DFT results

With transition-state theory on HSE06-D3(BJ)//r2SCAN+rVV10, we obtain for the reaction O-H* + SiH(NMe2)3 → O-Si(NMe2)3* + H2 (SiH(NMe2)3 = tris(dimethylamino)silane) on amorphous SiO2 with 4.1×10¹⁴ OH/cm² (1.45 nm² cell, gas at 10 Pa) (remark: r2SCAN+rVV10 missed its lab check on sticking probabilities; one patch of a glass that a learned potential made; the slab has a lower form; with estimated vibrations) a log10 of the rate constant from the adsorbed state in s⁻¹ at 250 °C of -4.4.